r2SCAN+rVV10 gives the etch step Cl2(g) → Cl (held as an anion, near the surface but with no covalent bond to it) + Cl (on 1 Se) (Cl2 breaking its Cl-Cl bond) on monolayer WSe2 (cell area 1.51 nm²) (remark: charges from the smooth valence density) a Bader charge of the reacting Se atom at the transition state of -0.42 e.